PBEsol gives FeK₂GeTe₄ (space group I-42m, no. 121) a mean atomic volume of 31.0 Å³/atom.

PBEsol gives Cu₃Ca₂ (space group P-3m1, no. 164) a mean atomic volume of 22.9 Å³/atom.

PBEsol predicts that ZrPd2Sn (space group P63/mmc) has a mean atomic volume of 18.2 Å³/atom.

r2SCAN gives AlGa₇N₈ (space group P3m1, no. 156) a mean atomic volume of 11.3 Å³/atom.

PBEsol gives BaIrNiAs2 (space group I-4m2) a mean atomic volume of 20.1 Å³/atom.

LDA gives InCuSb (space group F-43m) a mean atomic volume of 21.0 Å³/atom.

PBEsol gives TiHf₃N (space group Pm-3m, no. 221) a mean atomic volume of 17.1 Å³/atom.

PBEsol gives W₂TaTi₂N₅ (space group P3m1, no. 156) a mean atomic volume of 10.0 Å³/atom.

LDA predicts that ScZrZn2 (space group Fm-3m) has a mean atomic volume of 17.0 Å³/atom.

HSE06 gives Ti3WAl2 (space group P4/mmm) a mean atomic volume of 16.0 Å³/atom.

MACE-MPA-0 (machine-learned potential) predicts that GaAlSe₅ (space group I-4, no. 82) has a mean atomic volume of 26.0 Å³/atom.

rSCAN predicts that MoWTaHf (space group Pmmm, no. 47) has a mean atomic volume of 17.3 Å³/atom.